## Cu<sub>4</sub>Ge<sub>2</sub>Se<sub>5</sub>S (P1)
r2SCAN+D3(BJ)-ATM results
ΔH<sub>mix</sub> relative to Cu<sub>2</sub>GeSe<sub>3</sub> (Cc) and Cu<sub>2</sub>GeS<sub>3</sub> (Cc): 11.20 meV atom⁻¹